Crystal  System  Functional  Remark  Result
Ru(CH3)Cp adsorbed on Ru(0001)  -  optB88-vdW//rev-vdW-DF2  the same calculation in rev-vdW-DF2 missed its lab check  E_form (ref. Ru(s), CH4(g), H2(g)) 5.48 eV
Al(acac)(CH3) adsorbed on Rh(211)  acac: acetylacetonate  optB88-vdW//rev-vdW-DF2  the same calculation in rev-vdW-DF2 missed its lab check  formation energy referenced to solid Al and gas-phase CH4, H2O and H2 0.94 eV
one N atom replacing one O atom in a-InGaZnO4 at a reduced density of 5.24 g/cm³  relative to half a molecule each of N2 and O2, electron chemical potential at the CBM, O site with original nearest neighbours Ga at 1.86, 1.90 Å and Zn at 2.03, 2.27 Å  DD-PBE0  a learned potential made the glass; not checked against measurements, and a related check on crystals missed; one site in one model  defect formation energy, q = -1 2.85 eV
Mo(PF2)2(PF3)2 adsorbed on the Mo (110) facet  -  r2SCAN+rVV10//rev-vdW-DF2  the same calculation in rev-vdW-DF2 missed its lab check; some starts fell apart, so it may be short-lived  formation energy referenced to solid Mo and gas-phase HF, PH3 and H2 -10.94 eV
CH3CH(C)NC(CH3)O adsorbed on Co(0001)  -  r2SCAN+rVV10//rev-vdW-DF2  the same calculation in rev-vdW-DF2 missed its lab check  ΔE_form (ref. CH4(g), NH3(g), H2O(g), H2(g)) 5.56 eV
CCHOH adsorbed on the Ir (111) facet  -  rev-vdW-DF2  this method missed its lab check  formation energy w.r.t. CH4(g) + H2O(g) + H2(g) 1.85 eV
atomic Si adsorbed on Si-terminated tetragonal MoSi2(112)  -  optB88-vdW//rev-vdW-DF2  the same calculation in rev-vdW-DF2 missed its lab check  formation energy relative to SiH4(g) and H2(g) -0.02 eV
amorphous indium gallium zinc oxide (In:Ga:Zn = 1:3:2 in atomic ratio) with interstitial fluorine  site occupied as fluoride at defect charge -1, F bound 2.03 Å from Zn and 2.03 Å from Ga, electron chemical potential at the CBM, ½F2 reference state  HISS  a learned potential made the glass; not checked against measurements; one site in one model  defect formation energy, q = -1 -4.00 eV
SiCl adsorbed on the ScSi (010) face terminated by scandium and silicon (c axis shortest, b axis longest)  -  r2SCAN+rVV10//rev-vdW-DF2  the same calculation in rev-vdW-DF2 missed its lab check; a bond is so stretched that an adsorbate may be little more than its pieces  formation energy w.r.t. SiH4(g) + HCl(g) + H2(g) -1.97 eV
SiH3SiHSiH3 adsorbed on the (111) face of NiSi terminated by both nickel and silicon and already bearing 2.6 silicon adatoms per square nanometer  1.16 nm² surface supercell  rev-vdW-DF2  this method missed its lab check on clean surfaces  formation energy relative to SiH4(g) and H2(g) -0.86 eV; adsorption energy difference from the bare surface (positive if weaker) 0.31 eV
Al(N(CH3)2)(Me-amd) adsorbed on Al/Sc-terminated Al3Sc(111)  Me-amd: N,N'-dimethylacetamidinate  optB88-vdW//rev-vdW-DF2  the same calculation in rev-vdW-DF2 missed its lab check  formation energy referenced to solid Al and gas-phase CH4, NH3 and H2 3.00 eV
O vacancy near the interface in HfO2/SiO2/Si(110)  1.0 Å into the amorphous SiO2 from interface 2, the first interface of SiO2 with HfO2, at a site bonded to 2 Hf + 1 Si, Fermi level at the VBM of Si, against O2 molecules  DFT (r2SCAN)  one site in one model; not checked against measurements  formation energy (q = +1) 6.05 eV; formation energy (q = 0) 5.50 eV
an O vacancy near the interface of monoclinic HfO2(001) on amorphous SiO2  3.5 Å into the amorphous SiO2 from interface 2, at a site bonded to 2 Si, Fermi level at the VBM of monoclinic HfO2, against O2 molecules  DFT (r2SCAN)  one site in one model; includes a wider rearrangement of the stack; not checked against measurements  formation energy (q = +2) 2.68 eV
CH3CNCH adsorbed on Ni-terminated δ-Ni2Si(100) (axes b < a < c)  -  optB88-vdW//rev-vdW-DF2  the same calculation in rev-vdW-DF2 missed its lab check  formation energy w.r.t. CH4(g) + NH3(g) + H2(g) 3.84 eV
Cl_O defect in a-In-Ga-Zn-O with a cation ratio of In:Ga:Zn = 2:2:1  O site, pre-defect bonds 1.82/1.86 Å to Ga and 1.95 Å to Zn, EF = EC, vs. ½Cl2 and ½O2  HISS  a learned potential made the glass; not checked against measurements; one site in one model  defect formation energy, q = +1 2.45 eV
CH3CHCH3 adsorbed on the W (110) facet  -  RPBE//rev-vdW-DF2  the same calculation in rev-vdW-DF2 missed its lab check  formation energy relative to CH4(g) and H2(g) 2.44 eV
an interstitial O2 molecule in amorphous Ga2O3  at a site beside a void where it rests at charge 0 as a triplet O2 molecule, with O bonded to no metal, and O bonded to no metal, Fermi level at the conduction band minimum, against O2 gas  DFT (r2SCAN)  a learned potential made the glass; not checked against measurements, and a related check on crystals missed; without dispersion; one site in one model  defect formation energy, q = 0 0.26 eV; defect formation energy, q = -1 -0.56 eV; defect formation energy, q = -2 -1.05 eV
CHCC adsorbed on Si-terminated ZrSi2(021) (axes c < a < b)  -  r2SCAN+rVV10//rev-vdW-DF2  the same calculation in rev-vdW-DF2 missed its lab check  formation energy relative to CH4(g) and H2(g) 4.11 eV
one added water molecule (whole or as two hydroxyls) in amorphous In-Ga-Zn oxide (In:Ga:Zn = 10:1:1)  at a site beside a void where it rests at charge 0 as two hydroxyls, with O bonded to In at 2.18 Å, In at 2.29 Å, In at 2.45 Å, and O bonded to Zn at 2.07 Å, In at 2.29 Å, In at 2.44 Å, Fermi level at the conduction band minimum, against water vapour  HSE06 (relaxed in HSE06)  a learned potential made the glass; not checked against measurements, and a related check on crystals missed; without dispersion; one site in one model; includes a lasting rearrangement of the glass; the glass itself moved as HSE06 relaxed it  defect formation energy, q = 0 -1.09 eV
Ti(CH3)Cl adsorbed on Si-terminated C54-TiSi2(111)  -  r2SCAN+rVV10//rev-vdW-DF2  the same calculation in rev-vdW-DF2 missed its lab check  formation energy referenced to solid Ti and gas-phase CH4, HCl and H2 -1.83 eV
one F atom replacing one O atom in amorphous Ga-Zn oxide (Ga:Zn atomic ratio 1:5)  O site originally coordinated by Ga (1.84 Å) and three Zn (1.96, 2.06, 2.15 Å), EF at the CBM, referenced to ½F2 and ½O2  DFT (r2SCAN)  a learned potential made the glass; not checked against measurements; one site in one model; the ion has left its site, so it's more like an interstitial near a neutral vacancy  defect formation energy, q = -1 0.13 eV
SiHF2 adsorbed on Si-terminated NiSi2(111)  -  r2SCAN+rVV10//rev-vdW-DF2  the same calculation in rev-vdW-DF2 missed its lab check  formation energy w.r.t. HF(g) + SiH4(g) + H2(g) -3.27 eV
Al/Ir-terminated IrAl(110) with adsorbed cyclo-CCCHCHCCCHCH  -  RPBE//rev-vdW-DF2  the same calculation in rev-vdW-DF2 missed its lab check  formation energy relative to CH4(g) and H2(g) 12.58 eV
MoH2Cp adsorbed on Mo/N-terminated β-Mo2N(001)  -  optB88-vdW//rev-vdW-DF2  the same calculation in rev-vdW-DF2 missed its lab check  E_form (ref. Mo(s), CH4(g), H2(g)) 3.66 eV
adsorbed cyclo[C(CH3)(Si)CHCHCHCH] on the Si-terminated PtSi(011) surface (axes b < a < c)  -  rev-vdW-DF2  this method missed its lab check  formation energy w.r.t. CH4(g) + SiH4(g) + H2(g) 5.05 eV
atomic H adsorbed on Al/Ni-terminated NiAl(110) precovered with 6.4 Al(CH3) per nm²  0.94 nm² cell  RPBE//rev-vdW-DF2  the same calculation in rev-vdW-DF2 missed its lab check on clean surfaces  formation energy with H2(g) as the reference state 0.06 eV; adsorption energy difference from the bare surface (positive if weaker) 0.23 eV
N_O defect in a-In-Ga-Zn-O with a cation ratio of In:Ga:Zn = 3:1:2  O position, pre-defect bond distances (Å): 1.88 (Ga), 1.98 (Zn), 2.11 (In), 2.27 (In), EC − EF = 0, ref. ½N2 and ½O2  DFT (r2SCAN)  a learned potential made the glass; not checked against measurements, and a related check on crystals missed; one site in one model; may include the glass's own relaxation  defect formation energy, q = +1 5.25 eV; defect formation energy, q = -1 3.70 eV
adsorbed Ti(CH3)I3 on the Al-terminated γ-TiAl(110) surface  -  optB88-vdW//rev-vdW-DF2  the same calculation in rev-vdW-DF2 missed its lab check  formation energy referenced to solid Ti and gas-phase CH4, HI and H2 -5.31 eV
one Cl atom replacing one O atom in amorphous In-Zn oxide (In:Zn atomic ratio 1:3)  mean over sites, EF = Ec, versus ½Cl2 and ½O2  HISS  a learned potential made the glass; not checked against measurements; the sites that gave a value needn't be typical; some sites trap no further electrons; some of its traps are shallow in r2SCAN, and may ionise in a larger cell  defect formation energy, q = -1 4.02 eV
amorphous indium gallium zinc oxide (In:Ga:Zn = 1:1:4 in atomic ratio) with interstitial fluorine  at a site where it rests at charge -1 as a fluoride ion, with F bonded to Zn at 2.24 Å, In at 2.28 Å, In at 2.32 Å, In at 2.59 Å, Fermi level at the conduction band minimum, against ½F2  DD-PBE0  a learned potential made the glass; not checked against measurements; one site in one model  defect formation energy, q = -1 -3.46 eV
SiH2CH3 adsorbed on Si-terminated TaSi2(10-12)  -  optB88-vdW//rev-vdW-DF2  the same calculation in rev-vdW-DF2 missed its lab check  formation energy w.r.t. CH4(g) + SiH4(g) + H2(g) -0.62 eV
CH3C(C)CH on Al-terminated Al3Ti(110)  -  RPBE//rev-vdW-DF2  the same calculation in rev-vdW-DF2 missed its lab check  formation energy relative to CH4(g) and H2(g) 5.25 eV